When a neutral Al-on-Rh antisite defect (Al$_{\mathrm{Rh}}$) (site 3 of 5) in Rh$_{14}$CuAl (P4/mmm) (supercell size: 32 atoms, reference: pure elements) is calculated with PET-OMAD-S (machine-learned potential), the E$_{form}$ is -1.6 eV.
When ZnCd$_5$SnO$_8$ (Immm) is calculated with DFT (PBEsol), the maximum phonon frequency at Γ (simulation cell) is 530.4 1/cm.
We ran rVV10 on a two-dimensional crystal of MgCd$_2$Cl$_6$ (C2/m) (number of layers: 3) and found that its ionization energy is 8.0 eV.
We ran mBEEF on a neutral Pt vacancy defect (v$_{\mathrm{Pt}}$) (next to 6 In, 4 Pd and 2 Pt) in PtPdIn (C2/m) (36-site supercell) and found that its density of states within about 0.4 eV of the Fermi energy is 0.371 states/eV per atom.
We ran optB88-vdW on Mg incorporated on the In sublattice (Mg$_{\mathrm{In}}$) (site 2 of 4) in ordered In$_{0.8}$Al$_{0.2}$As$_{0.2}$Sb$_{0.8}$ (P1) (1 out of 12) (remark: doubtful: it includes the strain energy of another functional's geometry) and found that its substitution energy is -0.2 eV.
When Lu incorporated on the Sn sublattice (Lu$_{\mathrm{Sn}}$) in 4H-SnS$_2$ (1 out of 8) is calculated with DFT-LDA (remark: doubtful: it includes the strain energy of another functional's geometry), the substitution energy is -2.3 eV.
We ran DFT (r2SCAN) on PdNi$_7$ (P4/mmm) and found that its density of states within about 0.4 eV of the Fermi energy is 1.193 states/eV per atom, its spin polarization near the Fermi level is -74.30 % and its largest on-site spin moment is 0.836 Bohr magnetons.
When Ni$_3$Cu$_2$Al(0001) surface (P$\bar{3}$m1) (slab thickness = 12.3 Å) is calculated with DFT-LDA (remark: doubtful: it includes the strain energy of another functional's geometry), the surface energy is 2.4 J m-2.
We ran EAM (force field) on the (010) surface of Ta3Mo (P21/m) (9.2 Å film) and found that its surface energy is 2.1 J m-2.
We ran optPBE-vdW on InGa$_3$Al$_2$N$_6$(100) surface (C2) (slab thickness = 9.6 Å) and found that its calculated minimum direct energy gap is 1.665 eV.
We ran DFT (r2SCAN) on Fe incorporated on the Pd sublattice (Fe$_{\mathrm{Pd}}$) in PdAgZn$_2$ (P4/mmm) (1 out of 8) (remark: doubtful: it includes the strain energy of another functional's geometry) and found that its substitution energy is 1.6 eV.
We ran PET-MAD-S 1.6 (machine-learned potential) on CsNa$_2$H$_2$F (Immm) (remark: doubtful: it relaxed to a cell whose proportions differ from the given one's by over 8%) and found that its Hill-averaged shear modulus G$_H$ is 9.47 GPa, its Young's modulus (Voigt–Reuss–Hill average) is 24.82 GPa, its ν (Hill average) is 0.310, its polycrystalline P-wave velocity is 3.386 km/s, its transverse sound velocity v$_t$ of the polycrystalline aggregate is 1.776 km/s and its θ$_D$ from the mean sound velocity is 223.9 K.